CsPdH2 [Cmcm, no. 63] was studied in DFT (r2SCAN), where its B_0 equals 21 GPa.
CuZn4 [I4/m, no. 87] was studied in DFT (r2SCAN), where its average Bader charge of Cu equals -0.19 e and its average Bader charge of Zn equals 0.05 e.
Within DFT (r2SCAN), Ti2FeCo3 [R-3m, no. 166] (remark: metallic, and in good metals electrons carry most of the heat) is found to have a bulk-to-shear modulus ratio of 2.29, a P-wave velocity V_P of 6.02 km s⁻¹, a transverse acoustic velocity of 3.16 km s⁻¹, a mean acoustic wave velocity of 3.54 km s⁻¹, a Debye temperature θ_D of 451 K and a minimum lattice thermal conductivity κ_min of 1.3 W/mK.
Within r2SCAN+rVV10, ordered RbI0.8Br0.2 [Immm, no. 71] is found to have a formation energy of -1.76 eV per atom.
Within DFT (r2SCAN), Ba2Sr2Y2Cu6O13 [Fmm2] is found to have a NN Cu–O separation of 1.80 Å, a NN Y–O separation of 2.35 Å, a NN Sr–O separation of 2.61 Å and a NN Ba–O separation of 2.70 Å.
Within DFT (r2SCAN), Ni3Ir13 [Amm2, no. 38] is found to have an average volume per atom of 13.7 Å3/atom.
Within DFT (r2SCAN), LaFe3Si2 [P6_3/mmc, no. 194] is found to have a C11 of 225 GPa, a C12 of 102 GPa, a C13 of 52.7 GPa, a C33 of 178 GPa and a C44 of 72.2 GPa.
Within DFT (r2SCAN), La2Pd5Zn12 [R-3m, no. 166] is found to have an unscreened intraband plasma energy of 3.46 eV, a lowest principal unscreened plasma frequency of 3.18 eV, an energy of the lowest plasmon mode of 11.97 eV, a plasmonic figure of merit −ε′/ε″ at 633 nm of 0.73, a solar energy absorption of an opaque layer of 31 % and a T_lum (film thickness 10 nm) of 31 %.
La2NiSi [P21/m] was studied in DFT (r2SCAN), where its B_0 equals 48 GPa.
Ti6MoPd [I4/mmm, no. 139] was studied in DFT (r2SCAN), where its net magnetization equals 0.00 μB per atom.
Within hybrid DFT (HSE06), CePS4 [I4_1/acd, no. 142] is found to have a theoretical minimum direct band gap of 3.48 eV.
SrCuZnF6 [C2] was studied in r2SCAN+U, where its Cu 3d orbital occupancy per atom equals 9.1, its Cu 3d-band center vs. VBM (occupied states) equals -2.94 eV, its Zn 3d orbital occupancy per atom equals 10, its Zn 3d-band center vs. VBM (occupied states) equals -3.25 eV, its F 2p orbital occupancy per atom equals 5.8 and its F 2p-band center vs. VBM (occupied states) equals -2.99 eV.
Within DFT (r2SCAN), Y5As4S [I4/m] is found to have a partial DOS of Y 4d states at E_F per eV and Y atom of 0.30, a partial DOS of As 4s states at E_F per eV and As atom of 0.001, a partial DOS of As 4p states at E_F per eV and As atom of 0.063 and a partial DOS of S 3p states at E_F per eV and S atom of 0.035.
Sr3AlO4F [I4/mcm, no. 140] was studied in DFT (r2SCAN), where its bulk-to-shear modulus ratio equals 1.64, its P-wave velocity V_P equals 6.12 km s⁻¹, its transverse acoustic velocity equals 3.55 km s⁻¹, its mean acoustic wave velocity equals 3.94 km s⁻¹, its Debye temperature θ_D equals 485 K and its minimum lattice thermal conductivity κ_min equals 1.3 W/mK.
Within DFT (r2SCAN), YPtCuGe2 [I-4m2] is found to have an intraband plasma frequency of 5.24 eV, a r.m.s. Fermi speed of 7.52 ×10⁵ m/s, a ρ_0λ product of 13.8 ×10⁻¹⁶ Ω m², a lowest plasma frequency ω_p of 4.67 eV, a maximum Drude plasma frequency of 6.23 eV and a product of bulk resistivity and mean free path (ρ_0λ) along the optimal axis of 9.82 ×10⁻¹⁶ Ω m².
Within r2SCAN+U, BaMgWF7 [P21/c] is found to have a m_e* at 11° from a of 0.52 m₀, an electron effective mass m_e* along the b direction of 0.54 m₀ and a m_e* (11° from c*) of 0.58 m₀.